Simulation summary

compound & system & functional & remark & result \\
\hline
Li & (110) thin film, roughly 10 angstroms thick & DFT-PBE & - & density of states within about 0.2 eV of the Fermi level 0.514 states/eV per atom \\
InSb3Se4S2 & 2D sheet & DFT-PBE & doubtful & electron affinity 4.55 eV \\